Calculated properties

transition-state theory on HSE06-D3(BJ)//r²SCAN+rVV10 run on amorphous HfO2 with 6.7 OH per nm², HfCl4 adsorbed on a full inhibitor layer of FC6H4NH2 (bound by FC6H4NH2 + OH* → C6H5NF* + H2O; 3.3 per nm²), 1.19 nm² cell (remark: not checked against measurements; it binds more strongly between the inhibitors; one patch of a glass that a learned potential made; rates may be too high at low temperature; with estimated vibrations) finished: molecular desorption activation energy from the local Arrhenius slope at 250 °C = 0.71 eV, log10(k_des/s⁻¹) for molecular desorption at 150 °C = 9.8, log10(k_des/s⁻¹) for molecular desorption at 250 °C = 11.4, log10(k_des/s⁻¹) for molecular desorption at 350 °C = 12.5